Compound, System, Method, Remark, Result
AlHF2 adsorbed on Al-terminated Al3Ta(110), -, r2SCAN+rVV10//rev-vdW-DF2, the same calculation in rev-vdW-DF2 missed its lab check, "adsorption energy (negative values indicate binding) -2.39 eV; formation energy, ΔE_form, using solid Al, HF gas and H₂ gas as references -4.56 eV"
"Al(NMe2)3 adsorbed on fluorinated monoclinic HfO2(-111), with 18.3 F per nm²", "adsorbed without dissociation, 0.76/nm²", r2SCAN+rVV10, "not checked against measurements; counts from the monomer, though the vapour can be largely dimers; the surface is metastable, as it has a lower form; a bond of the surface opens", E_ads (negative for stable adsorption) -1.96 eV